Calculated properties

We ran r2SCAN meta-GGA on an O vacancy with 2 H added, near the interface between amorphous SiO$_{2}$ and the amorphous InGaZnO$_{4}$ beneath it (model 2) (distance from interface 1 into the amorphous InGaZnO$_{4}$: 1.2 Å) (remark: one site in one model; the passivant doesn't stay bonded at the defect; the defect moves or rebonds away from this site; this method missed its lab check) and found that its O–H bond length in charge state +4 is 0.977 Å, its harmonic-approximation O-H stretch wavenumber ν̃ at q = +4 is 3581 cm^-1, its anharmonic O-H stretch wavenumber, charge state +4 is 3386 cm^-1, its harmonic ν(O-D) at q = +4 is 2607 cm^-1 and its anharmonic stretch wavenumber of the O-D bond, charge +4 is 2503 cm^-1.
We ran r2SCAN+rVV10 on the H-decorated O dangling bond at an Hf–O–Hf site near the interface of monolayer WSe$_{2}$ capped with amorphous HfO$_{2}$ (distance from interface 2 into the amorphous HfO$_{2}$: 1.0 Å) (remark: one site in one model; this method missed its lab check) and found that its O–H bond length in charge state 0 is 0.979 Å, its harmonic-approximation O-H stretch wavenumber ν̃ at q = 0 is 3524 cm^-1, its anharmonic O-H stretch wavenumber, charge state 0 is 3317 cm^-1, its harmonic ν(O-D) at q = 0 is 2566 cm^-1 and its anharmonic stretch wavenumber of the O-D bond, charge 0 is 2456 cm^-1.
When V_O–2H complex near the interface of a-HfO$_{2}$ on a-InGa$_{3}$Zn$_{2}$O$_{8}$ (distance from interface 2 into the amorphous HfO$_{2}$: 0.1 Å) is calculated with r2SCAN meta-GGA (remark: one site in one model; the passivant doesn't stay bonded at the defect; this method missed its lab check), the O–H bond length in charge state +4 is 0.970 Å, the harmonic-approximation O-H stretch wavenumber ν̃ at q = +4 is 3671 cm^-1, the anharmonic O-H stretch wavenumber, charge state +4 is 3489 cm^-1, the harmonic ν(O-D) at q = +4 is 2672 cm^-1 and the anharmonic stretch wavenumber of the O-D bond, charge +4 is 2575 cm^-1.
When an O vacancy with added H near the interface of amorphous HfO2 on amorphous In2O3 (0.0 Å into the amorphous HfO2 from interface 1) is calculated with r2SCAN meta-GGA (remark: one site in one model; the passivant doesn't stay bonded at the defect; its depth differs with its charge; this method missed its lab check), the O–H bond length in charge state +3 is 0.995 Å, the harmonic-approximation O-H stretch wavenumber ν̃ at q = +3 is 3100 cm^-1, the anharmonic O-H stretch wavenumber, charge state +3 is 2685 cm^-1, the harmonic ν(O-D) at q = +3 is 2257 cm^-1 and the anharmonic stretch wavenumber of the O-D bond, charge +3 is 2045 cm^-1.
We ran r2SCAN meta-GGA on a Si dangling bond (backed by three Si, a model of the Pb1 centre) with added OH near the interface of Si(001)/Si$_{4}$O$_{5}$N$_{2}$ interface (1.1 Å deep in Si, measured from interface 2) (remark: one site in one model; this method missed its lab check) and found that its O–H bond length in charge state 0 is 0.970 Å, its harmonic-approximation O-H stretch wavenumber ν̃ at q = 0 is 3551 cm^-1, its anharmonic O-H stretch wavenumber, charge state 0 is 3289 cm^-1, its harmonic ν(O-D) at q = 0 is 2585 cm^-1 and its anharmonic stretch wavenumber of the O-D bond, charge 0 is 2446 cm^-1.
When V_O–2H complex near the interface of a-Al$_{2}$O$_{3}$ on a-InGaZnO$_{4}$ (distance from interface 1 into the amorphous Al$_{2}$O$_{3}$: 0.6 Å) is calculated with r2SCAN meta-GGA (remark: one site in one model; the passivant doesn't stay bonded at the defect; this method missed its lab check), the O–H bond length in charge state +4 is 0.981 Å, the harmonic-approximation O-H stretch wavenumber ν̃ at q = +4 is 3434 cm^-1, the anharmonic O-H stretch wavenumber, charge state +4 is 3187 cm^-1, the harmonic ν(O-D) at q = +4 is 2500 cm^-1 and the anharmonic stretch wavenumber of the O-D bond, charge +4 is 2369 cm^-1.
We ran ωB97X-D3(BJ) on gaseous tBuCOOH⁺ (doublet, cation of: pivalic acid) and found that its bond length r(O-H) is 0.979 Å.
When the H-decorated O dangling bond at an Hf–O–Hf site near the interface of monolayer WS$_{2}$ capped with amorphous HfO$_{2}$ (distance from interface 1 into the amorphous HfO$_{2}$: 1.2 Å) is calculated with r2SCAN+rVV10 (remark: one site in one model; this method missed its lab check), the O–H bond length in charge state 0 is 0.964 Å, the harmonic-approximation O-H stretch wavenumber ν̃ at q = 0 is 3713 cm^-1, the anharmonic O-H stretch wavenumber, charge state 0 is 3494 cm^-1, the harmonic ν(O-D) at q = 0 is 2703 cm^-1 and the anharmonic stretch wavenumber of the O-D bond, charge 0 is 2587 cm^-1.
When defect complex of Al_In and H near the interface of amorphous Al$_{2}$O$_{3}$ on amorphous In$_{3}$GaZn$_{2}$O$_{8}$ (distance from interface 1 into the amorphous In$_{3}$GaZn$_{2}$O$_{8}$: 6.6 Å) is calculated with r2SCAN meta-GGA (remark: one site in one model; this method missed its lab check), the O–H bond length in charge state +1 is 1.007 Å, the harmonic-approximation O-H stretch wavenumber ν̃ at q = +1 is 2892 cm^-1, the anharmonic O-H stretch wavenumber, charge state +1 is 2386 cm^-1, the harmonic ν(O-D) at q = +1 is 2105 cm^-1 and the anharmonic stretch wavenumber of the O-D bond, charge +1 is 1852 cm^-1.
When an O dangling bond (backed by one Si) with added H near the interface of SiO2 on Si(001) (model 4) (7.4 Å into the amorphous SiO2 from interface 1) is calculated with r2SCAN meta-GGA (remark: one site in one model; this method missed its lab check), the O–H bond length in charge state 0 is 0.964 Å, the harmonic-approximation O-H stretch wavenumber ν̃ at q = 0 is 3748 cm^-1, the anharmonic O-H stretch wavenumber, charge state 0 is 3547 cm^-1, the harmonic ν(O-D) at q = 0 is 2728 cm^-1 and the anharmonic stretch wavenumber of the O-D bond, charge 0 is 2622 cm^-1.
When defect complex of Al_Ga and H near the interface of amorphous Al$_{2}$O$_{3}$ on amorphous InGa$_{3}$Zn$_{2}$O$_{8}$ (distance from interface 1 into the amorphous InGa$_{3}$Zn$_{2}$O$_{8}$: 0.3 Å) is calculated with r2SCAN meta-GGA (remark: one site in one model; this method missed its lab check), the O–H bond length in charge state +1 is 0.996 Å, the harmonic-approximation O-H stretch wavenumber ν̃ at q = +1 is 3155 cm^-1, the anharmonic O-H stretch wavenumber, charge state +1 is 2832 cm^-1, the harmonic ν(O-D) at q = +1 is 2297 cm^-1 and the anharmonic stretch wavenumber of the O-D bond, charge +1 is 2128 cm^-1.